With r2SCAN shifted to the HSE06 gap, we obtain for Ba2CmRuO6 in Fm-3m an α<sub>direct</sub> at λ = 589 nm of 15 per μm and an ideal solar cell efficiency η (thickness L = 0.5 μm, direct absorption) of 26.3 %.
Calculations on sulvanite-type Cu<sub>3</sub>Te<sub>4</sub>V with r2SCAN+rVV10 shifted to the HSE06 gap yield an α<sub>direct</sub> at λ = 589 nm of 57 per μm and an ideal solar cell efficiency η (thickness L = 0.5 μm, direct absorption) of 20.2 %.
With r2SCAN shifted to the HSE06 gap, we obtain for sodium radium bismuth oxide (NaRa<sub>4</sub>Bi<sub>3</sub>O<sub>12</sub>) in Im-3m an α<sub>direct</sub> at λ = 589 nm of 0.014 per μm and an ideal solar cell efficiency η (thickness L = 0.5 μm, direct absorption) of 13.0 %.
Calculations on Fr2TlPdF6 in Fm-3m with r2SCAN shifted to the HSE06 gap yield an α<sub>direct</sub> at λ = 589 nm of 12 per μm and an ideal solar cell efficiency η (thickness L = 0.5 μm, direct absorption) of 22.9 %.
With r2SCAN+rVV10 shifted to the HSE06 gap, we obtain for gold tantalum telluride (Au<sub>3</sub>TaTe<sub>4</sub>) in P-43m an α<sub>direct</sub> at λ = 589 nm of 9.7 per μm and an ideal solar cell efficiency η (thickness L = 0.5 μm, direct absorption) of 18.0 %.
Calculations on K3AuO in Pm-3m with r2SCAN+rVV10 shifted to the HSE06 gap yield an α<sub>direct</sub> at λ = 589 nm of 7.8 per μm and an ideal solar cell efficiency η (thickness L = 0.5 μm, direct absorption) of 29.8 %.
Calculations on cesium tantalum telluride (Cs<sub>3</sub>TaTe<sub>4</sub>) in I-43m with r2SCAN+rVV10 shifted to the HSE06 gap yield an α<sub>direct</sub> at λ = 589 nm of 0.00 per μm and an ideal solar cell efficiency η (thickness L = 0.5 μm, direct absorption) of 17.9 %.
Calculations on thallium copper rhodium bromide (Tl<sub>2</sub>CuRhBr<sub>6</sub>) in Fm-3m with r2SCAN+rVV10 shifted to the HSE06 gap yield an α<sub>direct</sub> at λ = 589 nm of 9.1 per μm and an ideal solar cell efficiency η (thickness L = 0.5 μm, direct absorption) of 13.2 %.